First-principles data

Calculations on NbGa2 in Pnma with r²SCAN yield a states at the Fermi level of 0.33 per eV per atom.
With r²SCAN, we obtain for La3Co4Sn4 in C2/m a states at the Fermi level of 0.51 per eV per atom.
Calculations on LaCo2BP in I4mm with r²SCAN yield a states at the Fermi level of 0.70 per eV per atom.
Calculations on LaCo4Si4 in I4/m with r²SCAN yield a states at the Fermi level of 0.28 per eV per atom.
With r²SCAN, we obtain for PbMnIn4S8 in R3m a states at the Fermi level of 0.11 per eV per atom.
With r2SCAN+rVV10, we obtain for PdSnTe3 in P2_1/m a states at the Fermi level of 0.36 per eV per atom.
Calculations on SrMg5Zn2 in Immm with r²SCAN yield a states at the Fermi level of 0.44 per eV per atom.
With r²SCAN, we obtain for Ca3Y3Ni4 in Amm2 a states at the Fermi level of 0.71 per eV per atom.
Calculations on Y4PtAsTe2 in P2/m with r2SCAN+rVV10 yield a states at the Fermi level of 0.58 per eV per atom.
Calculations on Ba2AgIn in P4/mmm with r²SCAN yield a states at the Fermi level of 0.74 per eV per atom.
With r²SCAN, we obtain for Y3C4 in P4/mnc a states at the Fermi level of 0.20 per eV per atom.
With r²SCAN, we obtain for Hf2TiNi4As4 in Pm a states at the Fermi level of 0.19 per eV per atom.
Calculations on Y6AlS4 in Cmcm with r²SCAN yield a states at the Fermi level of 0.49 per eV per atom.
Calculations on La2InSb in Cmcm with r2SCAN+rVV10 yield a states at the Fermi level of 0.45 per eV per atom.
Calculations on ZrTi3In3 in P6_3/m with r²SCAN yield a states at the Fermi level of 0.62 per eV per atom.
Calculations on Ti4N3 in C2/m with r²SCAN yield a states at the Fermi level of 0.38 per eV per atom.